First-principles data

We ran r2SCAN on O at a vacancy of Ni near Ni on Al's site in Ni$_{5}$Al$_{3}$ (Cmmm) (replacing one 2b Al atom, with the a axis shorter than b) (remark: not checked against measurements; probably only metastable against splitting into two defects; it's magnetic in only some functionals) and found that its formation energy relative to that of off-center O on Al's site, at the 2b Al site is -0.55 eV.